Calculations on one impact of a neutral 50 eV Ar atom on silanol-bearing α-cristobalite SiO$_{2}$(101) (4.9 single SiOH/nm²) (perpendicular incidence, path 0.60 Å from H lying 0.1 Å above the top and 1.31 Å from O lying 0.3 Å below the top, slab temperature 0 K) with r²SCAN molecular dynamics (remark: one trajectory, not a mean) yield a closest approach of the projectile to any H atom of 1.37 Å, a closest approach of the projectile to any O atom of 1.75 Å and a closest approach of the projectile to any Si atom of 1.70 Å.
Calculations on the reaction Si-C + CH3OH → Si-OCH3 + H-C of one molecule with one Si-C bond in hydrogenated amorphous silicon-carbon alloy (a-SiC:H) with 42 at.% H (model composition Si$_{40}$C$_{44}$H$_{60}$) (single 1.88 Å bond chosen for low E$_{TS}$, 4 C around the attacked Si and 4 Si around the leaving C, whose other bonds make 85°, 119° and 137° with this one) with PBE0-D3(BJ) on r²SCAN+rVV10 geometries (remark: barely checked against measurements; the glass is a bond-switching model; other bonds change too; probably about 0.2 eV too low, to judge by coupled cluster on molecules; the attacked bond doesn't fully break) yield a transition-state energy (relative to the free gas and the empty glass) of 1.18 eV and an activation barrier (from the molecule's lowest state beside the bond) of 1.46 eV.
With r²SCAN on r²SCAN+rVV10 geometries, we obtain for one Kr atom in Y$_{2}$Si$_{2}$O$_{7}$ in non-crystalline form (most stable site in a single supercell, center 2.44 Å from the nearest unperturbed host atom, shortest guest–host distance d(Kr–O) = 2.82 Å) (remark: not checked against measurements; a learned potential made the glass; bonds of the glass change) a solution energy (from the free gas, negative if bound) of 1.25 eV.
With r²SCAN on r²SCAN+rVV10 geometries, we obtain for an N atom (bonded to 2 C and Ti; N-C 1.45 to 1.46 Å, N-Ti 1.91 Å) of intact adsorbed Ti(NMe2)4 on bare Cu(111) (coverage 0.67 per nm²) a Bader charge of N (ground state) of -1.24 e, a Bader charge of N (with the core hole, counting its charge) of -1.19 e and an adsorbate's gain of Bader electrons with the core hole (which overstates the charge transfer) of 0.58.
With RPBE//rev-vdW-DF2, we obtain for the reaction CHCHCCHCH* → CHCHCCHC* + H* on Si-terminated HfSi(210) (axes b < c < a) an activation barrier from the adsorbed reactant of 1.05 eV.
With PBEsol (partly with r²SCAN force constants) + T-matrix and Boltzmann transport, we obtain for a H interstitial in ZnTe (charge state -1, free-carrier scattering neglected, defect concentration 1 × 10²⁰ cm⁻³) (remark: the same calculation in r2SCAN missed its lab check on dopants that give free carriers; the defect's scattering is probably a little low; rough, as an atom is too loosely held to be harmonic) a reduction of the lattice thermal conductivity at 300 K of 65 % and an added thermal resistivity at 300 K of 86 m K/kW.
Calculations on GaN(10-10), with one OH on each top Ga and one H on each top N, after replacing 2.0 OH per nm² by Br (0.99 nm² cell) with r²SCAN+rVV10 yield a highest occupied level of the slab's upper half (relative to vacuum) of -7.01 eV and a lowest unoccupied level of the slab's upper half (relative to vacuum) of -4.07 eV.
With r2SCAN, we obtain for a Ga atom (bonded to 4 O; 3.89 Å from the defect) at interstitial H (charge +1; as a hydroxyl; nearest metals Ga at 2.2 Å, Ga at 2.4 Å, Ga at 2.6 Å, Ga at 3.1 Å and Zn at 3.3 Å) in amorphous Ga-Zn oxide (Ga:Zn = 2:1) (remark: such values missed their lab check; a learned potential made the glass) a quadrupole coupling C_Q of ⁷¹Ga of 20.5 MHz and a field-gradient asymmetry η of 0.30.
With HSE06, we obtain for Nb at the Zr position next to Si at the Zr position in monoclinic ZrO$_{2}$ in No. 14 (charge -1, spin 1, about C1 symmetry, nucleus: Nb with 7 O at 2.15 to 2.30 Å, part of the defect and with the most spin) (remark: transition-metal guests' couplings missed their lab check; the orbital term is left out, and may be large) an axial ⁹³Nb hyperfine coupling b (A∥ = a + 2b) of 27.3 MHz.
With transition-state theory on r²SCAN+rVV10, we obtain for the reaction Ge-H* + AlMe3 → Ge-AlMe2* + CH4 (ligand exchange on a hydrogen-ended surface) on Ge(111) saturated with one H on every outermost Ge atom (1.25 nm² supercell) (remark: not checked against measurements) a log10 of the rate constant of crossing the barrier in s⁻¹ (from the adsorbed state, 300 °C) of 4.6 and a log10 of the rate constant of crossing the barrier in s⁻¹ (from the adsorbed state, 400 °C) of 5.7.
Calculations on an O atom (bonded to 3 Ga; 3.60 Å from the defect) at an O vacancy holding two H (charge +2; as one H on metal and a hydroxyl; the missing O was bonded to 1 In and 2 Ga; nearest metals Ga at 1.8 Å, Ga at 1.9 Å, In at 2.3 Å, Ga at 3.1 Å and Ga at 3.3 Å) in amorphous indium-gallium oxide (1:5 In:Ga) with r2SCAN (remark: such values missed their lab check; a learned potential made the glass) yield a quadrupole coupling C_Q of ¹⁷O of 5.13 MHz and a field-gradient asymmetry η of 0.27.
With r²SCAN with a full core hole, we obtain for an O atom (of a hydroxyl; neighbours Ga at 1.86 Å (which has 4 O), Zn at 1.92 Å (4 O); H at 0.982 Å; 0.98 Å from the defect) at interstitial H (charge +1; as a hydroxyl; nearest metals Ga at 2.4 Å, Zn at 2.4 Å, In at 3.1 Å, Ga at 3.3 Å and Ga at 3.3 Å) in low-density amorphous InGaZnO$_{4}$ (5.24 g/cm³) (broadening of 1 eV, energy axis shifted so the ZnO peak matches experiment) (remark: such values missed their lab check; a learned potential made the glass) an onset of the O K-edge absorption (where the cross-section reaches 0.25 Mb) of 534.31 eV, a centroid of the O K-edge absorption (over 528 to 548 eV) of 539.36 eV, a peak energy of the O K-edge absorption (1st of 2 peaks) of 537.0 eV and a peak energy of the O K-edge absorption (2nd of 2 peaks) of 546.1 eV.
With rev-vdW-DF2 with HSE06 band edges, we obtain for Co on Al's site in GaAlSb2 in P-4m2 (an ordered alloy, with the pure elements as reservoirs) (remark: not checked against measurements) a formation energy with Fermi level in mid gap of 1.65 eV and a most stable charge with Fermi level in mid gap of -1 e.
Calculations on F at the C position in zinc-blende SiC (spin state with total moment 1 μB for defect charge +2 and 0 μB for defect charge +1) with DD-r²SCAN (remark: one vibration describes it poorly; such barriers missed their lab check, and real ones can be far lower) yield a Marcus capture barrier (hole capture at charge +1) of 0.10 eV.
With r²SCAN+rVV10, we obtain for the reaction Si-O + HF → Si-F + H-O of one molecule with one Si-O bond in CaMgSi$_{2}$O$_{6}$ in non-crystalline form (TS, representative 1.67 Å bond, attacked Si with 4 O neighbours, leaving O with 2 Si + 1 Ca neighbours at 88° and 111° to the bond) (remark: a learned potential made the glass; other bonds change too) a Bader charge of the attacked Si of 3.20 e, a Bader charge of the leaving O of -1.53 e, a Bader charge of the molecule's F of -0.86 e and a Bader charge of the transferred H of 0.67 e.
With HISS, we obtain for Ga at the Al position next to an O vacancy defect in corundum (Al$_{2}$O$_{3}$) (spin magnetic moments of 0 and 1 μB in charge states +2 and +1, respectively, metastable in charge state +2) (remark: one charge is never the lowest (negative U); such values missed their lab check) a relaxation energy (charge +2, from the geometry of charge +1) of 1.71 eV, a Huang Rhys factor (charge +2, from the geometry of charge +1) of 39, an effective phonon energy (charge +2, along the +2/+1 configuration coordinate) of 38 meV, a relaxation energy (charge +1, from the geometry of charge +2) of 1.67 eV, a Huang Rhys factor (charge +1, from the geometry of charge +2) of 38 and an effective phonon energy (charge +1, along the +2/+1 configuration coordinate) of 37 meV.
Calculations on an O atom (bonded to 2 In and 1 Ga at 1.81 to 2.03 Å) in amorphous indium-gallium oxide (1:1 In:Ga) (defect-free quenched configuration #7) with HSE06 on r²SCAN geometries (remark: such values missed their lab check; a learned potential made the glass) yield a quadrupole coupling C_Q of ¹⁷O of 5.18 MHz.
With DD-RSH-CAM, we obtain for a Co interstitial in 2H-MoSe$_{2}$ (remark: a lower state may be missing; this method missed its lab check) a highest stable charge of 2 e and a lowest stable charge of -1 e.
With ωB97M-V//r²SCAN+rVV10, we obtain for the reaction OH* + NH3 → NH2* + H2O (surface group's replacement) on wurtzite-phase ZnO(0001) ALD starting surface with 5.6 bridging hydroxyls (OH) per nm² (1.08 nm² supercell) (remark: not checked against measurements; the polar slab has an unscreened field; the product isn't quite the equation's) an activation barrier (from the adsorbed state) of 0.47 eV, a transition-state energy (relative to the separated reactants) of -0.57 eV, a reverse barrier (from the adsorbed products) of 0.02 eV and an overall barrier (largest rise from any state to a later one, desorption included) of 1.44 eV.
Calculations on the first intermediate in the aqueous cleavage of the Si-Si bond of SiF3-SiF3 (a cluster model of silicon) by HF (3 further explicit waters, etchant at 1 mol/L, associative path; at this point: adduct) with ωB97M-V/SMD//B3LYP-D4 yield a Si-Si Wiberg bond order (bond to the leaving group) of 0.81, an intrinsic atomic orbital charge on the central Si of 1.66 e and an intrinsic atomic orbital charge on the leaving Si of 1.55 e.
Calculations on the reaction Zr-O + HBr → Zr-Br + H-O of one molecule with one Zr-O bond in Zr$_{2}$Al$_{2}$O$_{7}$ in non-crystalline form (one representative site: d(Zr–O) = 2.19 Å, attacked Zr neighbors 7 O, leaving O neighbors 1 Al + 3 Zr, ∠Zr–O–X = 101°, 105°, 114° from this bond) with r²SCAN+rVV10 (remark: barely checked against measurements; a learned potential made the glass; other bonds change too; probably about 0.2 eV too low, to judge by coupled cluster on molecules; the search is unsure in glasses with a metal; the highest of 2 saddles; the attacked bond doesn't fully break) yield a transition-state energy (relative to the free gas and the empty glass) of 4.27 eV and an activation barrier (from the molecule's lowest state beside the bond) of 0.25 eV.
Calculations on the reaction B-O + H2S → B-SH + H-O of one molecule with one B-O bond in borophosphosilicate glass with three B and two P to 14 Si (modelled as Si28B6P4O75) (lowest found in a search over such bonds) with PBE0-D3(BJ) on r²SCAN+rVV10 geometries (remark: the same calculation in r2SCAN+rVV10 missed its lab check on reaction energies; the glass is a bond-switching model) yield a reaction energy (from the free gas and the empty glass, negative if favourable) of -0.13 eV.
Calculations on Si at the In position next to Si at the In position in bixbyite In$_{2}$O$_{3}$ in No. 206 (charge +2, C1 symmetry, local vibrational mode: the highest of 8 found about its light atoms, mainly a stretch of O-Si) with r2SCAN (remark: further local modes may be missing) yield a share of the mode's kinetic energy (on an O 1.66 Å from the defect's Si) of 0.61, a share of the mode's kinetic energy (on the defect's Si with the shorter distance to its nearest O) of 0.22, a share of the mode's kinetic energy (on the defect's Si with the longer distance to its nearest O) of 0.04, a share of the mode's kinetic energy (on an O 1.67 Å from the defect's Si) of 0.04, a share of the mode's kinetic energy (on an O 1.69 Å from the defect's Si) of 0.04 and an angle of the motion from a ⟨111⟩ direction (for the defect's Si with the shorter distance to its nearest O) of 23 degrees.
Calculations on the aqueous cleavage of the In-O bond of In(OH)2(H2O)-OGa(OH)2(H2O) (a cluster model of an oxide of In, Ga, Zn or Sn, such as IGZO or ITO) by HF with H3O⁺ (3 extra explicit H2O, [preassociated etchant] = 1 M, via initial coordination of the entering group to the metal) with ωB97M-V/SMD//B3LYP-D4 (remark: this method missed its lab check; includes the metal's uptake of water; the metal may hold too few waters; forms with a further bridge, which can be much lower, were left out) yield a Gibbs energy of the second transition state relative to the separated reactants (In-O breaks, 25 °C) of -85.3 kJ/mol.
Calculations on an added Ir atom in a-MgSiO$_{3}$ (charge +2, Fermi level at the gap centre, ⟨lowest-energy site⟩ averaged over the simulation cells) with HSE06 on r²SCAN geometries (remark: not checked against measurements; a learned potential made the glass) yield a solution energy (against a free Ir atom) of -2.04 eV.
Calculations on vacancy-mediated migration of La in HfB$_{2}$ in No. 191 (substituting for Hf, as a complex with a vacant Hf site) with optB86b-vdW on r²SCAN geometries (remark: not checked against measurements; activation energies built on it missed their lab check) yield a migration barrier (within the (001) plane) of 6.17 eV, a upper bound on the migration barrier (in all three dimensions) of 9.61 eV and a top of the highest hop in which the guest moves (above the lowest guest-vacancy pair) of 3.46 eV.
Calculations on the etch step (*Si)2(*SiH)Si(NH2) + HCl(g) → (*Si)2(*SiH)SiCl + NH3(g) (HCl replacing NH2) on slab of Si(100)-(2×1) with one NH$_{2}$ and one H bonded to every dimer, NH$_{2}$ lining one side of the row and H the other (cell area 1.18 nm²) with HSE06-D3(BJ)//r²SCAN+rVV10 with a ωB97M-V cluster correction (remark: not checked against measurements; a proton is already shared or passed in the adsorbed state) yield an adsorption energy before reaction (negative if bound) of -0.81 eV.
Calculations on the conversion of adsorbed PtF$_{2}$ and adsorbed hydrogen into adsorbed PtF and adsorbed HF on Pt(111) with optB88-vdW//rev-vdW-DF2 (remark: this method puts whole depositions too far uphill) yield a reaction energy (each species adsorbed separately) of -0.49 eV.
With PBE0-D3(BJ) on r²SCAN+rVV10 geometries, we obtain for the reaction Na-O + NH3 → Na-NH2 + H-O of one molecule with one Na-O bond in Na$_{2}$Si$_{2}$O$_{5}$ in non-crystalline form (one representative site: d(Na–O) = 2.33 Å, attacked Na neighbors 5 O, leaving O neighbors 1 Si + 3 Na, ∠Na–O–X = 94°, 101°, 113° from this bond) (remark: not checked against measurements; a learned potential made the glass; other bonds change too; the search is unsure in glasses with a metal) an energy of the molecule beside the bond before it reacts (relative to the free gas and the empty glass) of -0.37 eV.
Calculations on the reaction Ti-O + HCl → Ti-Cl + H-O of one molecule with one Ti-O bond in TiO$_{2}$ in non-crystalline form (averaged over 3 representative bonds) with PBE0-D3(BJ) on r²SCAN+rVV10 geometries (remark: the same calculation in r2SCAN+rVV10 missed its lab check on reaction energies; a learned potential made the glass; the search is unsure in glasses with a metal; many such bonds gave no path; at some sites the attacked bond doesn't fully break) yield a reaction energy (from the free gas and the empty glass, negative if favourable) of 1.12 eV.
With rev-vdW-DF2, we obtain for the band of the antisymmetric N-H stretch of NH2 bonded to two Hf (2 modes per cell) at the reacting site before the step N-H* + MoO2Cl2 → N-MoO2Cl* + HCl on aminated monoclinic HfO2(001), with 3.8 bridging NH2 and 3.8 bridging OH per nm² (1.1 nm² cell) (remark: not checked against measurements) an infrared intensity (per cell, field normal to the surface) of 2.4 km/mol.
Calculations on the formation of Al(GeH2Cl)Cl2 from AlCl3 and GeH2 via gas-phase insertion with PBE0-D3(BJ)//ωB97X-D3(BJ) (remark: the bond is only partly broken in the product) yield a reaction enthalpy at 298 K of -134.3 kJ/mol.